Task: estimate the PBEsol result for EuGeN2 (P3m1).
Answer: magnetization M 1.7 μ_B/atom